Simulation summary

platinum aluminum silicide Pt2AlSi3 in P-4m2
functional: r2SCAN meta-GGA
bulk elastic modulus: 167 GPa

potassium copper oxide K3CuO3 in P-1
functional: r2SCAN+U
bulk elastic modulus: 44 GPa

Al2PS in P4/mmm
functional: r2SCAN meta-GGA
bulk elastic modulus: 100 GPa

Ni3Ge4 in C2/m
functional: r2SCAN meta-GGA
bulk elastic modulus: 140 GPa

Sn2GeO6 in P42/mnm
functional: r2SCAN meta-GGA
bulk elastic modulus: 220 GPa

Co-Al compound Co2Al3 in I4/mmm
functional: r2SCAN meta-GGA
bulk elastic modulus: 161 GPa

neodymium zinc lead germanide Nd2Zn6PbGe2 in Amm2
functional: r2SCAN meta-GGA
bulk elastic modulus: 78 GPa

hafnium tantalum carbide Hf3TaC4 in R-3m
functional: r2SCAN meta-GGA
bulk elastic modulus: 269 GPa

Nd3O4F in R-3m
functional: r2SCAN meta-GGA
bulk elastic modulus: 133 GPa

calcium magnesium nitride CaMgN in C2/m
functional: r2SCAN meta-GGA
bulk elastic modulus: 43 GPa

zinc tin chloride ZnSn2Cl6 in P1
functional: r2SCAN meta-GGA
bulk elastic modulus: 11 GPa

Ba-Bi compound BaBi3 in C2/m
functional: r2SCAN+rVV10
bulk elastic modulus: 31 GPa